{"compound": "GdYGe2(010) slab", "space_group": "No. 38", "system": "4.3 Å thick", "method": "LDA+U", "remark": "doubtful", "DOS near EF (about ±0.2 eV) [states/eV per atom]": 0.855, "spin polarization near the Fermi level [%]": -8.49}